formula & case & theory & remark & E_seg vs. substitutional solute in bulk Ru (E_seg < 0: segregation favored) [eV] \\
\hline
Mn impurity in the Σ7 (0001) twist GB of hcp Ru & one solute per 1.33 nm² of GB, occupying the most loosely packed Ru site & r2SCAN & this method missed its lab check & -0.33 \\